Computed values

| Crystal | System | Functional | Bond length of the newly formed Si–Cl bond in the product state [Å] | Bond length of the newly formed Si–H bond in the product state [Å] |
|---|---|---|---|---|
| Si(100)-(2×1), with one H on each dimer atom | etch step (*Si)2(*SiH)SiH + HCl(g) → (*Si)2SiHCl + *SiH2 (HCl breaking the Si-Si dimer bond), 1.18 nm² cell | r²SCAN+rVV10 | 2.07 | 1.48 |